DFT results

crystal	case	functional	remark	smallest bond length d(Ge–Ge) [angstrom]	largest bond length d(Ge–Ge) [angstrom]	d(Ge–Zr_ads) [angstrom]
clean Ge(100)-p(2×2) with buckled dimers	surface Ge atom (bonded to 3 Ge, and to Zr of the adsorbate; 0.4 Å below the adsorbate-free surface's top heavy atom) beside the adsorbed product of the step ZrCp(NMe2)3 → Zr(C5H5)(NMe2)2* + NMe2*, coverage 0.78 × 10¹⁴ cm⁻²	r2SCAN+rVV10	the product may have lower forms	2.46	2.50	2.71